Calculated properties

FeCo8 [No. 139], -1% uniaxial strain along [100] | PBEsol | lattice constant c: 3.488 Å | density: 9.317 g/cm³ | mean distance to the nearest neighbour: 2.419 Å | shortest distance from Co to its first shell of neighbours: 2.403 Å | longest distance from Co to its first shell of neighbours: 2.496 Å | mean transverse strain: 0.295 %